Simulation summary

amorphous InGaZnO4, 12 O atoms (those within 4 Å of the defect) at an O vacancy (charge 0; the missing O was bonded to 2 In and 1 Zn; nearest metals In at 1.8 Å, In at 1.8 Å, Zn at 2.9 Å, Zn at 3.4 Å and Ga at 3.6 Å) by DFT-r2SCAN (remark: not checked against measurements; a learned potential made the glass) → mean O 1s ΔBE (initial state, same atoms, defective minus defect-free) 0.05 eV